Compound	Symmetry	Case	Theory	Remark	Result
In3Al3P2Sb4	#1	neutral phosphorus-site vacancy (V(P)) (next to 3 Al and 1 In), 24-atom cell	r²SCAN+D3(BJ)-ATM	-	calculated HOMO-LUMO energy gap ΔE_HL 0.000 eV
La2Cu2Ga	#71	-	MACE-MPA-0 (machine-learned potential)	doubtful: it relaxed to a cell whose proportions differ from the given one's by over 8%	K_0 51 GPa